Relaxed structures from a DFT study of interstitial Zn near the interface of amorphous Al2O3 on amorphous InGaZn4O7

They can include metastable forms and reference structures, such as a clean host or a free molecule. Learned potentials proposed many of the starting structures, and made any amorphous part.

A periodic cell (Al52Ga11In11O155Zn45, charge +2), relaxed in r2SCAN:
274
Lattice="11 0 0 0 11 0 0 0 25.5228" pbc="T T T"
Zn 3.512 4.42 0.012
O 5.537 3.966 0.14
O 8.403 7.619 0.141
Zn 10.327 7.835 0.096
Zn 0.518 1.373 0.157
Al 10.64 4.586 0.396
Zn 5.074 8.586 0.402
Ga 6.613 0.46 0.469
In 7.336 5.655 0.541
Zn 2.142 7.041 0.554
O 6.966 9.685 0.606
O 3.226 8.899 0.809
Zn 8.523 2.358 1.4
O 2.972 5.554 1.454
O 5.991 7.1 1.464
O 3.845 1.863 1.631
O 10.349 1.634 1.776
O 6.756 1.335 2.094
O 7.679 4.04 2.063
In 7.765 8.337 2.095
In 5.557 3.142 2.222
O 10.817 4.482 2.195
O 1.143 7.577 2.252
Zn 4.435 6.416 2.439
Zn 10.656 10.929 2.585
Zn 1.392 5.644 2.703
Zn 2.604 9.014 2.705
O 8.954 6.729 2.773
O 9.492 9.46 2.893
O 1.582 10.727 2.967
Ga 3.018 1.027 3.058
Zn 0.276 2.757 3.193
O 4.817 4.78 3.4
Zn 10.565 7.801 3.355
Zn 6.048 0.228 3.551
In 8.996 4.838 3.622
O 3.84 7.782 3.714
O 6.94 9.408 3.656
O 4.158 10.704 3.674
O 2.057 2.401 3.872
O 4.942 2.252 4.154
Ga 8.606 10.163 4.501
O 1.875 5.423 4.607
Zn 5.444 8.481 4.565
O 10.183 0.297 4.719
O 10.222 3.382 4.777
In 3.344 3.794 4.802
Zn 5.908 5.355 4.881
O 0.842 8.434 4.865
Zn 0.946 10.417 4.902
O 7.402 0.543 5.09
O 7.514 4.225 5.067
Zn 2.536 7.287 5.104
O 9.732 6.29 5.376
O 6.524 7.022 5.452
Zn 4.154 0.058 5.613
In 6.313 2.5 5.689
Zn 9.566 1.708 5.928
O 8.906 8.969 5.916
In 0.29 4.787 6.013
Ga 8.203 7.253 5.989
O 5.32 9.584 6.117
O 2.285 0.055 6.167
O 4.861 4.263 6.209
In 10.781 7.983 6.603
O 1.938 3.55 6.716
O 3.239 7.825 6.839
Zn 6.718 10.783 6.828
O 5.193 1.206 6.898
Zn 8.213 4.244 6.868
Zn 1.645 1.634 6.983
O 7.975 2.215 7.071
O 0.828 6.312 7.445
Zn 2.471 9.535 7.478
O 10.791 1.475 7.567
O 9.884 4.418 7.697
Zn 5.05 8.555 7.695
Zn 5.032 5.131 7.909
O 8.735 7.148 7.856
O 0.619 9.28 7.903
Zn 2.565 6.77 8.287
O 6.87 4.395 8.354
O 6.748 9.857 8.54
Zn 4.274 0.998 8.552
Ga 2.249 3.791 8.558
O 5.564 6.922 8.577
Zn 0.089 10.915 8.673
Zn 7.078 2.462 8.792
Zn 10.245 2.852 8.802
O 3.865 10.08 8.789
O 2.662 2.018 8.88
Zn 10.516 5.832 8.868
Zn 7.39 6.079 9.003
O 3.418 5.079 9.073
In 8.382 8.781 9.167
O 0.718 3.963 9.603
O 9.538 10.351 9.758
O 5.741 1.52 9.856
O 2.601 7.605 10.001
O 8.732 2.327 10.067
O 1.251 0.001 10.265
O 10.539 7.029 10.337
Zn 5.821 10.388 10.263
O 7.58 7.324 10.473
Zn 5.468 7.361 10.451
In 2.908 9.62 10.68
Ga 8.676 0.598 10.883
In 2.154 1.759 10.999
Ga 1.188 7.263 11.103
Zn 3.521 5.178 11.207
O 4.868 8.98 11.303
Ga 5.363 2.49 11.388
O 6.574 3.928 11.379
Zn 10.852 10.054 11.435
O 3.695 3.246 11.481
Ga 8.345 3.564 11.451
Zn 0.462 4.436 11.505
O 7.264 10.679 11.488
O 3.603 0.384 11.726
O 9.55 4.895 11.689
Zn 9.031 7.045 11.754
O 4.973 6.221 11.978
O 1.253 8.852 12.019
O 1.765 5.779 12.111
O 9.954 0.583 12.163
O 0.79 2.702 12.271
O 9.464 8.772 12.613
Zn 6.439 5.345 12.843
O 8.416 2.52 12.991
Zn 4.771 7.926 13.042
O 5.621 1.658 13.121
Zn 7.806 9.684 13.064
Ga 10.239 2.058 13.256
Al 4.149 0.525 13.384
O 8.039 6.297 13.546
Zn 0.064 8.628 13.69
Zn 9.696 5.365 13.765
O 3.029 7.563 13.883
Zn 4.313 3.259 14.102
Al 2.04 6.085 14.051
O 6.423 8.402 14.082
Ga 7.043 2.368 14.214
Zn 1.632 2.667 14.203
O 2.735 4.422 14.247
O 0.218 6.699 14.185
O 3.215 1.626 14.277
O 4.259 9.982 14.31
O 10.434 3.761 14.374
O 6.2 4.082 14.353
O 0.202 1.304 14.556
O 7.213 10.745 14.618
O 1.26 9.667 14.839
Al 7.601 7.347 14.964
Al 2.874 8.943 14.962
Al 5.816 9.812 15.266
Al 0.364 10.995 15.625
O 7.788 1.917 15.834
O 9.105 7.807 15.815
Al 8.134 0.209 16.033
O 4.319 5.7 16.004
O 1.789 6.025 15.957
Al 0.15 6.744 16.035
O 9.699 10.413 15.969
Al 10.726 3.771 16.106
Al 5.884 4.806 16.076
O 4.584 3.247 16.156
Al 2.939 4.448 16.157
O 6.787 6.411 16.177
O 1.465 3.258 16.257
O 5.317 0.171 16.558
O 10.097 5.423 16.568
O 3.195 8.431 16.601
O 6.43 8.931 16.685
O 7.375 4.194 17.006
Al 9.723 8.96 16.992
O 0.871 0.526 17.14
Al 4.82 1.792 17.128
O 0.338 8.215 17.063
O 9.824 2.886 17.264
Al 3.506 6.5 17.418
Al 1.587 2.006 17.556
Al 7.93 2.569 17.576
Al 8.568 5.369 17.561
O 7.721 0.032 17.762
Al 6.414 7.469 17.778
Al 1.925 8.665 17.844
O 3.261 1.541 17.938
O 3.033 4.739 17.93
Al 6.068 10.259 17.99
O 6.144 2.353 18.222
O 5.033 6.528 18.408
O 7.786 6.621 18.544
O 2.417 7.205 18.633
O 9.453 9.43 18.681
O 1.068 2.956 18.942
O 2.225 10.039 18.861
O 5.917 8.816 19.047
O 8.759 1.918 19.127
Al 10.179 3.081 19.125
O 9.163 4.591 19.111
O 5.074 0.147 19.33
Al 8.923 0.151 19.266
Al 3.312 0.365 19.269
Al 2.482 4.202 19.497
Al 5.718 3.096 19.747
O 3.913 3.098 20.09
O 6.441 4.693 20.066
O 1.097 5.313 20.076
Al 5.166 5.923 20.062
O 0.705 8.419 20.144
Al 9.979 8.513 20.08
Al 8.159 5.632 20.161
O 10.649 0.254 20.269
Al 1.99 6.976 20.34
Al 1.169 10.153 20.423
O 9.3 7.01 20.483
O 3.538 5.577 20.619
Al 4.988 8.645 20.553
O 7.733 10.783 20.575
O 2.419 0.445 20.807
Al 6.082 0.336 20.872
O 10.49 3.034 20.965
O 3.269 8.337 20.989
O 5.863 2.055 21.169
O 5.824 7.161 21.154
Al 0.535 4.37 21.425
Al 10.708 1.428 21.681
O 9.528 9.186 21.683
O 5.267 9.972 21.66
Al 4.183 2.604 21.833
O 2.158 3.753 22.02
O 8.376 5.532 22.035
O 1.793 6.655 22.152
Al 9.01 7.276 22.213
Al 8.358 10.446 22.253
O 0.928 10.072 22.367
O 9.21 1.085 22.547
Al 3.254 5.329 22.486
Al 2.306 0.315 22.608
O 3.921 1.13 22.795
O 4.662 4.062 22.771
Al 2.944 8.057 22.772
O 6.804 0.294 23.015
O 1.022 1.625 22.954
O 10.78 4.803 22.988
Al 5.933 7.213 23.027
O 7.59 7.949 22.962
O 4.183 6.809 23.132
Al 8.953 4.549 23.343
O 10.405 7.484 23.347
Al 10.581 9.332 23.349
O 7.533 3.355 23.377
Al 5.022 10.541 23.385
Al 7.869 1.637 23.549
O 3.226 9.817 23.494
Al 0.844 6.337 23.701
Al 1.609 3.281 23.764
Al 5.998 4.184 23.908
O 8.913 9.903 23.936
O 2.247 5.083 24.07
O 6.493 5.848 24.094
O 5.718 8.831 24.104
O 1.948 7.821 24.294
Al 7.611 8.851 24.544
O 3.017 2.755 24.718
Al 2.092 9.543 25.026
O 5.007 0.388 25.076
O 0.393 3.203 25.131
O 9.036 4.706 25.138
O 0.253 9.498 25.084
O 7.975 1.47 25.28
O 2.101 0.321 25.42
Al 3.559 1.327 25.497
O 0.31 6.15 25.48

A periodic cell (Al52Ga11In11O155Zn45, charge +2), relaxed in r2SCAN:
274
Lattice="11 0 0 0 11 0 0 0 25.5228" pbc="T T T"
O 2.153 0.306 0.006
Al 3.6 1.333 0.013
Zn 3.531 4.389 0.047
Zn 0.532 1.342 0.148
O 5.534 3.958 0.153
O 8.503 7.625 0.246
Al 10.633 4.585 0.349
Zn 2.272 6.93 0.345
Zn 10.499 7.894 0.432
Zn 5.09 8.627 0.41
Ga 6.643 0.461 0.512
In 7.354 5.686 0.509
O 6.978 9.679 0.632
O 3.207 8.814 0.778
Zn 8.572 2.392 1.372
O 2.944 5.571 1.472
O 6.003 7.113 1.462
O 3.929 1.888 1.666
O 10.38 1.653 1.778
O 7.701 4.082 2.035
O 6.829 1.397 2.117
O 0.844 7.669 2.101
O 10.754 4.521 2.155
In 7.747 8.344 2.158
In 5.627 3.18 2.268
Zn 4.433 6.451 2.412
Zn 1.254 5.775 2.571
Zn 2.379 8.913 2.586
Zn 10.71 10.998 2.691
O 9.458 9.564 2.822
Ga 3.025 0.971 3.01
O 1.63 10.68 3.031
Zn 0.29 2.821 3.147
O 8.909 6.822 3.086
O 4.87 4.831 3.379
Zn 10.479 7.945 3.546
O 3.728 7.834 3.623
O 4.332 10.806 3.635
Zn 6.229 0.427 3.681
In 8.925 4.829 3.657
O 6.896 9.454 3.684
O 2.09 2.427 3.752
O 5.018 2.294 4.371
Zn 5.125 8.954 4.358
O 1.854 5.487 4.452
Ga 8.641 10.149 4.486
In 3.325 3.851 4.647
O 10.279 0.261 4.756
O 10.238 3.402 4.751
Zn 5.834 5.622 4.921
O 0.875 8.368 4.923
O 7.356 4.362 5.049
Zn 2.566 7.286 5.116
Zn 1.045 10.385 5.074
O 7.537 0.46 5.248
Zn 4.283 0.549 5.519
O 9.177 8.74 5.544
O 9.469 5.853 5.682
O 6.492 7.19 5.769
Zn 9.525 1.638 5.908
In 0.384 4.877 5.852
In 6.18 2.925 6.048
O 2.459 0.296 6.068
O 4.613 4.558 6.113
Ga 8.259 7.264 6.108
O 4.993 9.719 6.138
O 1.847 3.611 6.694
Zn 8.413 4.409 6.755
O 3.342 7.705 6.832
In 10.856 8.156 6.807
Zn 6.602 10.732 6.825
Zn 1.572 1.672 6.98
O 8.148 2.434 7.031
O 5.341 1.327 7.063
Zn 5.389 8.131 7.262
Zn 2.991 9.655 7.301
O 0.725 6.291 7.443
O 10.755 1.573 7.615
O 0.99 9.628 7.566
O 9.046 7.488 7.848
Zn 4.774 5.121 7.95
O 6.4 4.084 8.13
Zn 2.485 6.835 8.29
O 6.706 9.591 8.363
Ga 2.063 3.857 8.549
Zn 4.237 1.187 8.628
O 9.004 4.689 8.58
O 5.639 6.748 8.6
Zn 7.074 2.38 8.746
Zn 9.999 2.949 8.742
Zn 0.181 10.95 8.677
O 2.58 2.119 8.912
Zn 10.386 5.961 8.924
O 3.892 10.3 8.933
O 3.226 5.121 9.142
Zn 7.293 5.596 9.118
In 8.275 8.708 9.396
O 0.5 4.074 9.483
O 9.607 10.283 9.655
O 5.787 1.433 9.914
O 2.468 7.698 9.958
Zn 5.686 10.266 10.04
O 8.646 2.209 10.086
O 1.207 0.021 10.334
O 10.514 7.121 10.425
Zn 5.481 7.314 10.423
O 7.557 7.043 10.465
In 2.874 9.64 10.694
Ga 8.646 0.46 10.776
In 2.173 1.745 11.036
Zn 3.491 5.141 11.23
Ga 1.169 7.285 11.164
O 7.341 10.241 11.153
O 6.6 3.94 11.304
O 4.82 8.9 11.28
Ga 5.404 2.472 11.385
Ga 8.365 3.518 11.424
Zn 0.43 4.43 11.43
O 3.731 3.218 11.519
Zn 10.825 10.036 11.463
O 9.547 4.858 11.733
O 3.579 0.359 11.767
Zn 9.006 6.971 11.793
O 4.952 6.17 11.97
O 1.741 5.756 12.099
O 1.246 8.87 12.088
O 9.783 0.492 12.19
O 0.728 2.685 12.205
O 9.425 8.714 12.637
Zn 6.451 5.332 12.808
O 8.409 2.544 13.006
Zn 4.743 7.88 13.012
Zn 7.754 9.636 13.002
O 5.665 1.594 13.094
Ga 10.212 1.996 13.218
Al 4.152 0.514 13.4
O 8.036 6.24 13.577
Zn 0.019 8.6 13.715
Zn 9.692 5.286 13.777
O 3.014 7.525 13.884
Zn 4.297 3.278 14.066
Al 2.011 6.061 14.053
O 6.396 8.353 14.074
Ga 7.032 2.36 14.211
Zn 1.602 2.652 14.189
O 2.704 4.404 14.241
O 0.197 6.66 14.189
O 3.227 1.648 14.264
O 6.171 4.062 14.324
O 4.24 9.963 14.319
O 0.245 1.209 14.446
O 10.461 3.69 14.388
O 7.205 10.693 14.577
O 1.242 9.607 14.873
Al 7.594 7.316 14.963
Al 2.864 8.906 14.959
Al 5.805 9.769 15.248
Al 0.356 10.967 15.603
O 7.773 1.877 15.82
O 9.095 7.783 15.823
Al 8.113 0.167 16.006
O 4.309 5.681 15.997
O 1.773 6.002 15.964
Al 0.131 6.719 16.037
O 9.689 10.391 15.956
O 4.583 3.232 16.149
Al 10.726 3.748 16.118
Al 5.87 4.779 16.064
Al 2.929 4.428 16.152
O 6.782 6.382 16.183
O 1.463 3.231 16.256
O 5.322 0.15 16.546
O 10.081 5.392 16.564
O 3.192 8.399 16.603
O 6.427 8.908 16.677
O 7.368 4.156 16.988
Al 9.717 8.943 16.991
O 0.854 0.52 17.113
Al 4.817 1.773 17.113
O 0.322 8.182 17.077
O 9.818 2.852 17.261
Al 3.5 6.486 17.411
Al 8.549 5.34 17.55
Al 1.586 1.983 17.551
Al 7.925 2.529 17.566
O 7.719 0.015 17.749
Al 6.409 7.447 17.774
Al 1.914 8.64 17.838
O 3.26 1.515 17.93
O 3.032 4.72 17.924
Al 6.068 10.24 17.98
O 6.136 2.327 18.218
O 5.022 6.52 18.411
O 7.775 6.592 18.54
O 2.409 7.183 18.631
O 9.451 9.419 18.681
O 2.205 10.022 18.85
O 1.065 2.932 18.938
O 5.929 8.8 19.046
O 8.752 1.897 19.129
Al 10.172 3.056 19.124
O 9.157 4.567 19.105
O 5.068 0.117 19.328
Al 8.918 0.132 19.265
Al 3.307 0.336 19.258
Al 2.478 4.181 19.483
Al 5.708 3.086 19.735
O 3.903 3.088 20.091
O 6.431 4.681 20.061
O 1.101 5.284 20.074
Al 5.166 5.92 20.068
Al 9.973 8.501 20.083
Al 8.156 5.615 20.151
O 0.699 8.396 20.152
O 10.652 0.235 20.278
Al 1.986 6.952 20.335
Al 1.165 10.128 20.428
O 9.287 6.997 20.474
O 3.542 5.569 20.627
Al 4.996 8.641 20.552
O 7.731 10.778 20.579
O 2.425 0.42 20.802
Al 6.08 0.326 20.867
O 10.498 3.009 20.967
O 3.27 8.336 20.977
O 5.856 2.046 21.158
O 5.827 7.159 21.168
Al 0.542 4.345 21.426
Al 10.716 1.405 21.691
O 9.506 9.173 21.68
O 5.274 9.963 21.669
Al 4.187 2.6 21.833
O 2.159 3.743 22.048
O 8.363 5.515 22.02
O 1.798 6.63 22.144
Al 9.005 7.266 22.206
Al 8.365 10.444 22.261
O 0.935 10.046 22.374
Al 3.254 5.332 22.496
Al 2.323 0.299 22.596
O 9.215 1.083 22.557
Al 2.934 8.066 22.747
O 3.928 1.13 22.802
O 4.659 4.057 22.78
O 6.809 0.294 23.018
O 1.037 1.597 22.97
O 10.776 4.791 22.978
Al 5.931 7.225 23.046
O 7.61 7.902 23.028
O 4.175 6.828 23.145
Al 8.947 4.533 23.317
O 10.402 7.47 23.307
O 7.522 3.345 23.376
Al 10.585 9.292 23.383
Al 5.049 10.541 23.398
O 3.237 9.829 23.505
Al 7.87 1.631 23.556
Al 0.794 6.343 23.669
Al 1.622 3.268 23.778
Al 5.992 4.173 23.918
O 8.923 9.898 23.943
O 2.264 5.092 24.096
O 6.468 5.842 24.106
O 5.74 8.839 24.118
O 1.91 7.851 24.238
Al 7.673 8.823 24.595
O 3.014 2.739 24.752
Al 2.098 9.552 25.019
O 5.037 0.386 25.103
O 0.388 3.183 25.122
O 9.027 4.696 25.108
O 0.271 9.529 25.098
O 7.985 1.47 25.288
O 0.324 6.14 25.452

A periodic cell (Al52Ga11In11O155Zn45, charge +2), relaxed in HSE06:
274
Lattice="11 0 0 0 11 0 0 0 25.5228" pbc="T T T"
Zn 10.32 7.838 0.04
Zn 0.525 1.39 0.13
O 5.548 3.976 0.126
O 8.401 7.626 0.136
Ga 6.621 0.465 0.442
Al 10.649 4.6 0.373
Zn 5.08 8.591 0.385
In 7.337 5.663 0.522
Zn 2.132 7.056 0.541
O 6.97 9.691 0.587
O 3.225 8.905 0.785
Zn 8.528 2.364 1.376
O 2.982 5.574 1.431
O 6.004 7.106 1.446
O 3.86 1.857 1.608
O 10.364 1.647 1.759
O 7.693 4.058 2.043
O 6.76 1.35 2.06
In 7.77 8.347 2.081
In 5.568 3.149 2.203
O 10.825 4.501 2.171
O 1.144 7.577 2.249
Zn 4.442 6.427 2.429
Zn 10.665 10.951 2.588
Zn 1.41 5.649 2.69
Zn 2.596 9.014 2.68
O 8.945 6.751 2.799
O 9.492 9.48 2.872
Ga 3.028 1.036 3.038
O 1.596 10.738 2.967
Zn 0.288 2.785 3.176
Zn 10.566 7.827 3.344
O 4.827 4.786 3.375
Zn 6.063 0.255 3.535
In 8.999 4.851 3.607
O 6.948 9.427 3.628
O 3.845 7.799 3.702
O 4.175 10.742 3.678
O 2.085 2.43 3.838
O 4.979 2.282 4.133
Ga 8.61 10.173 4.48
O 1.89 5.422 4.6
Zn 5.458 8.498 4.555
O 10.187 0.308 4.704
O 10.233 3.408 4.759
In 3.363 3.809 4.775
Zn 5.925 5.346 4.865
O 0.844 8.44 4.865
Zn 0.951 10.421 4.902
O 7.413 0.55 5.083
O 7.529 4.22 5.053
Zn 2.542 7.3 5.094
O 9.739 6.29 5.381
O 6.542 7.024 5.407
Zn 4.151 0.061 5.613
In 6.317 2.508 5.683
Zn 9.567 1.711 5.922
Ga 8.212 7.271 5.949
O 8.926 8.972 5.874
In 0.3 4.795 6.003
O 5.323 9.589 6.114
O 2.284 0.073 6.169
O 4.86 4.273 6.189
In 10.78 7.976 6.59
O 1.932 3.559 6.722
O 3.232 7.838 6.84
Zn 6.704 10.8 6.819
O 5.189 1.226 6.886
Zn 8.223 4.243 6.858
Zn 1.638 1.647 6.992
O 7.965 2.221 7.064
O 0.833 6.32 7.428
Zn 2.458 9.544 7.474
O 10.788 1.472 7.575
O 9.893 4.427 7.684
Zn 5.031 8.574 7.699
O 8.723 7.19 7.823
Zn 5.034 5.135 7.904
O 0.6 9.29 7.868
O 6.875 4.413 8.341
Zn 2.566 6.779 8.288
O 6.752 9.885 8.544
Zn 4.278 1.012 8.55
Ga 2.247 3.797 8.56
O 5.561 6.936 8.574
Zn 0.087 10.905 8.683
Zn 7.083 2.489 8.8
Zn 10.245 2.864 8.792
O 3.855 10.094 8.786
O 2.66 2.031 8.896
Zn 10.578 5.808 8.878
Zn 7.395 6.118 8.948
O 3.418 5.082 9.063
In 8.371 8.799 9.139
O 0.714 3.993 9.598
O 9.535 10.34 9.763
O 5.742 1.533 9.86
O 2.59 7.627 9.996
O 8.735 2.331 10.075
O 1.266 0.001 10.269
Zn 5.836 10.402 10.279
O 10.571 6.994 10.359
O 7.604 7.342 10.447
Zn 5.5 7.366 10.458
In 2.917 9.624 10.676
Ga 8.692 0.599 10.881
In 2.173 1.748 11.011
Ga 1.209 7.264 11.123
Zn 3.539 5.17 11.222
O 4.87 8.984 11.294
Ga 5.375 2.486 11.402
O 6.594 3.911 11.404
Zn 10.862 10.051 11.44
O 3.709 3.237 11.477
Ga 8.363 3.552 11.474
Zn 0.475 4.436 11.517
O 7.279 10.7 11.5
O 3.608 0.377 11.74
O 9.56 4.882 11.718
Zn 9.043 7.057 11.742
O 4.994 6.225 11.979
O 1.267 8.855 12.027
O 9.975 0.598 12.147
O 1.787 5.78 12.125
O 0.811 2.696 12.268
O 9.483 8.777 12.621
Zn 6.453 5.34 12.857
O 8.438 2.517 13.015
Zn 4.775 7.935 13.04
O 5.63 1.657 13.134
Zn 7.822 9.692 13.07
Ga 10.262 2.054 13.259
Al 4.158 0.526 13.393
O 8.048 6.304 13.557
Zn 0.085 8.622 13.702
Zn 9.706 5.368 13.786
O 3.04 7.568 13.901
Zn 4.323 3.253 14.133
Al 2.059 6.088 14.071
O 6.43 8.409 14.086
Ga 7.056 2.365 14.226
Zn 1.64 2.671 14.216
O 0.239 6.698 14.207
O 3.224 1.629 14.275
O 2.748 4.426 14.265
O 4.267 9.987 14.325
O 10.462 3.761 14.382
O 6.208 4.073 14.367
O 0.216 1.298 14.558
O 7.228 10.743 14.633
O 1.27 9.672 14.858
Al 7.603 7.353 14.972
Al 2.882 8.947 14.978
Al 5.828 9.814 15.271
Al 0.375 0.002 15.639
O 7.793 1.911 15.849
O 9.098 7.819 15.824
O 4.33 5.694 16.014
O 1.81 6.028 15.975
Al 0.175 6.741 16.05
O 9.71 10.421 15.983
Al 8.138 0.205 16.051
Al 10.744 3.779 16.112
Al 5.893 4.804 16.086
O 4.597 3.244 16.178
Al 2.954 4.447 16.171
O 6.789 6.411 16.179
O 1.478 3.265 16.267
O 5.333 0.174 16.567
O 10.107 5.43 16.569
O 3.196 8.429 16.612
O 6.427 8.928 16.689
O 7.386 4.197 17.005
Al 9.73 8.962 16.993
O 0.881 0.544 17.146
Al 4.838 1.79 17.149
O 0.342 8.213 17.068
O 9.833 2.908 17.267
Al 3.508 6.5 17.419
Al 1.602 2.017 17.566
Al 7.944 2.578 17.579
Al 8.58 5.365 17.563
O 7.729 0.017 17.772
Al 6.419 7.467 17.778
O 3.273 1.539 17.945
O 3.045 4.741 17.938
Al 1.927 8.661 17.852
Al 6.077 10.254 17.992
O 6.162 2.359 18.234
O 5.034 6.537 18.41
O 7.789 6.614 18.54
O 2.418 7.201 18.633
O 9.468 9.432 18.68
O 1.078 2.966 18.946
O 2.229 10.038 18.859
O 5.927 8.816 19.048
O 8.779 1.913 19.111
Al 10.189 3.084 19.122
O 9.167 4.591 19.115
O 5.081 0.145 19.326
Al 8.932 0.148 19.264
Al 3.32 0.357 19.266
Al 2.493 4.209 19.503
Al 5.724 3.104 19.752
O 3.924 3.107 20.091
O 6.443 4.7 20.066
O 1.109 5.315 20.077
Al 5.171 5.929 20.059
O 0.715 8.424 20.14
Al 9.991 8.519 20.077
Al 8.163 5.639 20.155
O 10.655 0.254 20.264
Al 2.002 6.975 20.338
Al 1.173 10.158 20.418
O 9.297 7.022 20.475
Al 4.998 8.646 20.548
O 3.547 5.579 20.616
O 7.741 10.789 20.571
O 2.424 0.445 20.798
Al 6.09 0.339 20.868
O 10.499 3.031 20.959
O 3.283 8.333 20.98
O 5.831 7.165 21.149
O 5.865 2.057 21.166
Al 0.544 4.366 21.417
Al 10.718 1.425 21.672
O 9.534 9.191 21.675
O 5.274 9.976 21.651
Al 4.186 2.608 21.829
O 2.168 3.754 22.009
O 8.387 5.54 22.024
O 1.806 6.658 22.141
Al 9.014 7.283 22.202
Al 8.366 10.452 22.245
O 0.929 10.088 22.353
O 9.221 1.086 22.539
Al 3.261 5.332 22.476
Al 2.31 0.321 22.597
O 3.921 1.134 22.786
O 4.668 4.061 22.769
Al 2.958 8.054 22.759
O 1.029 1.633 22.941
O 6.812 0.3 22.997
O 10.787 4.81 22.971
Al 5.941 7.215 23.017
O 7.597 7.949 22.956
O 4.194 6.808 23.123
Al 8.962 4.562 23.332
O 10.413 7.489 23.328
Al 10.588 9.338 23.328
O 7.546 3.363 23.366
Al 5.024 10.543 23.37
Al 7.876 1.644 23.528
O 3.23 9.819 23.473
Al 0.855 6.34 23.682
Al 1.618 3.291 23.75
Al 6.009 4.189 23.897
O 8.917 9.902 23.922
O 2.253 5.087 24.053
O 6.501 5.849 24.082
O 5.724 8.834 24.086
O 1.957 7.825 24.271
Al 7.612 8.855 24.532
O 3.014 2.759 24.713
Al 2.096 9.548 24.997
O 5.014 0.391 25.054
O 0.395 3.219 25.107
O 9.042 4.724 25.122
O 0.262 9.499 25.053
O 7.977 1.475 25.255
O 2.105 0.325 25.393
Al 3.564 1.327 25.473
Zn 3.52 4.427 25.519
O 0.316 6.161 25.455
